Computed values

Crystal	System	Functional	Remark	Fermi-referenced Mo 3d5/2 XPS binding energy calibrated to a single measured peak [eV]	Mo 3d5/2 core-level shift with respect to the substrate line [eV]
pristine Mo(110)	surface Mo atom (bonded to 2 H and 10 Mo, and to Se of the adsorbate; 0.1 Å above the adsorbate-free surface's top heavy atom) beside reacted H2Se (split into Se (on Mo) and 2 × H (on Mo)), at a coverage of 0.89/nm²	PBEsol ΔSCF on r²SCAN+rVV10 geometries	its lab check passed, but had no case like this; other products may be lower	227.95	0.05